Simulation summary

Crystal & Symmetry & Theory & Remark & Electron effective mass m* [m_0] \\
\hline
Ba₄SiCl₄ & C2/m, #12 & r2SCAN+D3(BJ)-ATM & - & 0.54 \\
Cu₂InAlTe₄ & I4̄2m, #121 & HLE17 & doubtful & 0.12 \\